Q: What does r2SCAN give for the (001) surface of Fe8Sn in I4/mmm, No. 139 (film thickness 5.3 Å)?
A: The density of states N(E) averaged over approximately EF ± 0.2 eV is 0.608 states/eV per atom, the spin polarization around the Fermi energy is -51.20 % and the maximum site-projected spin moment is 3.063 Bohr magnetons.